First-principles data

Crystal  Symmetry  Case  Method  Remark  Result  experimental value
rutile titanium(IV) oxide  P42/mnm, tetragonal  (100) slab, 7.0-Å-thick slab  PBE  -  EA 5.68 eV  TiO2 (rutile, P42/mnm): electron affinity = 3.9 eV (approximate)
orthorhombic Co2W2BP  Pmn21, orthorhombic  (010) slab, 11.7-Å-thick slab  PBE  -  N(E) within ~0.2 eV of EF 0.838 states/eV per atom  -
monoclinic Pb3SnPdFe  C2, monoclinic  -  PBE  doubtful: it includes the strain energy of another functional's geometry  ΔEf 0.05 eV per atom  -
rhombohedral Ta2LiNaO6  R3, rhombohedral  -  PBE  -  calculated widest band gap in the vicinity of the Fermi level 3.275 eV; calculated ε(lowest unoccupied) − ε(highest occupied) 3.275 eV  -
tetragonal Hg2Ca3  P4/mbm, tetragonal  (100) slab, 16.7-Å-thick slab  PBE  -  N(E) within ~0.2 eV of EF 0.711 states/eV per atom  -
orthorhombic Al3In3PAs5  Pmm2, orthorhombic  neutral vacancy on the arsenic sublattice (site 3 of 5), 24-atom host supercell, chemical potentials taken from the elemental phases  PBE+D3  doubtful: it includes the strain energy of another functional's geometry  defect formation energy 2.31 eV  -
rhombohedral ReMo  R-3m, rhombohedral  (10-10) slab, 6.4-Å-thick slab  PBEsol  -  N(E) within ~0.2 eV of EF 1.133 states/eV per atom  -
trigonal SnZrS2Se2  P3m1, trigonal  nitrogen replacing sulfur (next to 3 Sn), 1/8 substitution  LDA  doubtful: it includes the strain energy of another functional's geometry  substitution energy E_sub 2.74 eV  -
rhombohedral InAlGaScO6  R3, rhombohedral  -  LDA  -  volume 10.1 Å^3/atom  -
tetragonal ZrHfGe2O8  I-4, tetragonal  neutral vacancy on the oxygen sublattice (site 1 of 2), supercell size: 24 atoms  HSE06@PBE  -  calculated widest band gap in the vicinity of the Fermi level 3.920 eV; calculated ε(lowest unoccupied) − ε(highest occupied) 3.920 eV  -
monoclinic Cu5Ni  C2/m, monoclinic  (010) slab, 3.8-Å-thick slab  PBE  doubtful: it includes the strain energy of another functional's geometry  E_surf 1.59 J/m^2  -
cubic potassium trifluoromanganate  -  nickel replacing manganese, 1/8 substitution  r2SCAN  -  calculated ε(lowest unoccupied) − ε(highest occupied) 1.866 eV  -
orthorhombic lithium orthotitanate  Cmcm, orthorhombic  neutral vacancy on the oxygen sublattice (site 2 of 2), 36-atom host supercell, chemical potentials taken from the elemental phases  SevenNet-0 (machine-learned potential)  -  defect formation energy 6.36 eV  -
TaAl5  P6322  -  PBE  -  unit-cell parameter a 5.009 angstrom; c-axis length 9.018 angstrom  -
K2MgCrF6  I4/mmm  -  PBE  -  CBM effective mass 2.86 m_e  -
hexagonal TiSiC2  P63mc, hexagonal  (10-10) slab, 11.2-Å-thick slab  PET-OMAD-S (machine-learned potential)  -  E_surf 1.98 J/m^2  -
orthorhombic TiHfSi4  Amm2, orthorhombic  (010) slab, 3.6-Å-thick slab  r2SCAN  -  E_vac − EF 4.67 eV  -
tetragonal SnZnBeGeP4  I-4, tetragonal  -  PBEsol  -  volume 19.6 Å^3/atom  -
tetragonal IrAg  P4/mmm, tetragonal  -  PBEsol  doubtful  maximum site-projected spin moment 0.327 μB  -
chalcopyrite copper thiogallate  I-42d, tetragonal  -  HSEsol  -  calculated lowest direct band-gap energy E_dir 1.888 eV  band gap = 2.43 eV (chalcopyrite, direct)
scheelite-type zirconium(IV) silicate  -  (001) slab, 13.1-Å-thick slab  r2SCAN  -  E_surf 1.15 J/m^2  -
tetragonal Al2RhLi  I4/mmm, tetragonal  neutral vacancy on the rhodium sublattice, (001) biaxial strain ε = +2%, 32-atom cell, relative to the pure elements  PET-OMat-S (machine-learned potential)  -  defect formation energy 2.87 eV  -
CsCl-type HgLi  -  neutral lithium-on-mercury antisite defect, supercell size: 32 atoms  r2SCAN  -  N(E) within ~0.4 eV of EF 0.308 states/eV per atom  -
rhombohedral Al5P3As2  R3m, rhombohedral  titanium replacing aluminum (site 1 of 5), 1/15 substitution  PBEsol  -  cell spin magnetic moment 1 μB; maximum site-projected spin moment 0.690 μB  -